DFT results

| compound | symmetry | method | 450 nm reflectance [%] | 550 nm reflectance [%] | 633 nm reflectance [%] | 650 nm reflectance [%] |
|---|---|---|---|---|---|---|
| yttrium magnesium carbide Y₃Mg₂C | Cmmm | r2SCAN meta-GGA | 40 | 49 | 54 | 55 |
| V-Ni-Rh compound V₂Ni₅Rh₂ | P1̄ | r2SCAN meta-GGA | 69 | 69 | 68 | 68 |
| barium palladium silicide BaPd₄Si₁₂ | Im3̄ | r2SCAN meta-GGA | 55 | 57 | 54 | 53 |
| niobium nickel germanide NbNi₆Ge | P6̄m2 | r2SCAN meta-GGA | 61 | 60 | 63 | 63 |
| Mg-Ir-Ag compound Mg₃IrAg | Cmcm | r2SCAN meta-GGA | 50 | 57 | 65 | 66 |
| NiGaSi | P4/nmm | r2SCAN meta-GGA | 54 | 35 | 38 | 42 |
| La8SnBi3Te4 | R-3m | r²SCAN+rVV10 | 33 | 34 | 33 | 33 |
| Y-Ga-Al compound Y₃GaAl₂ | P3̄m1 | r2SCAN meta-GGA | 62 | 62 | 62 | 62 |
| barium platinum tin silicide BaPtSn₂Si | I4mm | r2SCAN meta-GGA | 55 | 52 | 51 | 50 |
| barium silver aluminum silicide Ba₂AgAl₄Si₃ | P4̄m2 | r2SCAN meta-GGA | 54 | 55 | 53 | 54 |
| MgNiRh2N | P4/mmm | r2SCAN meta-GGA | 42 | 57 | 62 | 62 |
| Ba-Sr-Ca-In compound BaSr₂CaIn₄ | R3̄m | r2SCAN meta-GGA | 61 | 61 | 65 | 66 |